Simulation summary

1. Ag2CuSn [P3m1], at 10 GPa: WC theoretical band gap 0.0 eV
2. zirconium chromium boride Zr2CrB2 [P4/mbm], spins alternating (100) planes: DFT-PBE net magnetic moment μ 0.0 μB/atom
3. silver zinc tin hydride Ag2ZnSnH8 [P3m1]: DFT-PBE ΔE_f 0.5 eV/atom
4. scandium gallium nitride Sc4GaN5 [Immm]: SevenNet-0 (machine-learned potential) lowest q = 0 optical phonon frequency ν_opt (minus sign if imaginary) 109.8 cm-1